{"compound": "cubic diindium trioxide", "system": "Sn at the In position next to an In vacancy defect, net charge -2, on 6-fold In (In–O distance 2.18 Å) and 6-fold In (In–O distances 2.13 to 2.23 Å) sites", "method": "r²SCAN", "remark": "such values missed their lab check, which had only other elements", "ΔEB(In 3d) relative to the perfect crystal (initial state, mean of 2 atoms 2.9 Å from the defect centre) [eV]": -0.81, "ΔEB(In 3d) relative to the perfect crystal (initial state, mean of 2 atoms 4.4 Å from the defect centre) [eV]": -1.01, "initial-state In 3d core-level shift ΔEB with respect to the perfect crystal for the atom at 5.0 Å from the defect centre [eV]": -1.01}